Calculations on the reaction [C5H9O2]* + HfCp(NMe2)3 → NMe2* + [C5H9O2]Hf(C5H5)(NMe2)2* (HfCp(NMe2)3 = (cyclopentadienyl)tris(dimethylamido)hafnium) at a full inhibitor layer of pivalic acid (bound by tBuCOOH → C5H9O2* + ½ H2; 3.4 per nm²) on clean Cu(111) (1.48 nm² cell) with r2SCAN+rVV10 (remark: a surface atom is drawn up, over an unknown barrier; an unconfirmed saddle) yield a d(Hf–O) of the reacting pair at the TS of 2.17 Å, a d(Hf–N) of the reacting pair at the TS of 2.21 Å and a d(N–Cu) of the reacting pair at the TS of 2.79 Å.

Calculations on the reaction [C2H3O2]* + HfCp2Cl2 → Cl* + [C2H3O2]Hf(C5H5)2Cl* (HfCp2Cl2 = dichlorobis(cyclopentadienyl)hafnium) at a full inhibitor layer of acetic acid (bound by AcOH + OH* → C2H3O2* + H2O; 6.7 per nm²) on amorphous HfO2 film surface with an areal OH density of 6.7/nm² (1.19 nm² cell) with r2SCAN+rVV10 (remark: an unconfirmed saddle; one patch of a glass that a learned potential made) yield a d(Hf–O) of the reacting pair at the TS of 2.89 Å, a shorter of the two Cl-Hf distances involved in the reaction at the transition state of 2.49 Å and a TS Cl···Hf distance, longer reacting contact of 3.14 Å.